| compound | space group | case | theory | result |
|---|---|---|---|---|
| BaAuGa2 | R-3m | (11-20) surface, 4.4 Å film | r2SCAN | E_surf 0.75 J/m^2 |
| ZnCo2Si | - | slab model of the (110) surface, about 11 Å thick (on the ordered crystal's own axes), with Ir for the outermost Co | PBEsol | avg. NN distance r_NN 2.379 angstrom; geometric thickness (center to center of the outermost atoms) 10.92 angstrom; distance from a substituent to the closest unsubstituted atom of the slab 2.385 angstrom |
| InSc | P4/mmm, No. 123 | - | PBEsol | average DOS within approximately ±0.4 eV of the Fermi level 0.874 states/eV per atom |
| Pt3Zn2 | R-3m | - | r2SCAN | E_form -0.41 eV per atom |
| (1 1 0) RuBa2NaO6 surface | Fm-3m, No. 225 | 8.7 Å film | PBEsol | E_surf 0.67 J/m^2 |
| Al4Cr | I4/m, No. 87 | - | PBEsol | lowest zone-center optical phonon frequency (negative if imaginary) 215.7 cm^-1 |
| Mo2Nb | I4/mmm, No. 139 | - | optPBE-vdW | lowest zone-center optical phonon frequency (negative if imaginary) 185.6 cm^-1 |
| (0001) In3Pt2 surface | P-3m1, No. 164 | 5.5 Å film | PBEsol | average DOS within approximately ±0.2 eV of the Fermi level 0.446 states/eV per atom |
| TaZr4S10 | C2/m, No. 12 | - | r²SCAN+D3(BJ) | E_form -1.74 eV per atom |
| In2Ga4PAs5 | Cm | neutral As vacancy (site 3 of 5), 36-atom cell | HSE06 | computed largest energy gap near the Fermi level 0.882 eV; computed ε(lowest unoccupied) − ε(highest occupied) 0.000 eV |
| In2SeS | Imm2 | sheet, 1 layer | HSE06+BSE | lowest direct exciton binding energy 0.573 eV |
| Sn2AlLa9 | P4/mmm, No. 123 | substitutional Pb impurity at the Sn site, 1 in 4 | r2SCAN | average DOS within approximately ±0.4 eV of the Fermi level 1.158 states/eV per atom |